Computed values

DFT (PBEsol) gives Pd3Si2 [R-3m] (+1.2% biaxial strain in the (0001) plane) (remark: without LO-TO splitting) a highest Γ-point phonon frequency of 383 cm⁻¹.
r2SCAN meta-GGA gives stannite-type ZnCu2SiTe4 (-2.4% biaxial strain in the (100) plane) (remark: without LO-TO splitting) a highest Γ-point phonon frequency of 353 cm⁻¹.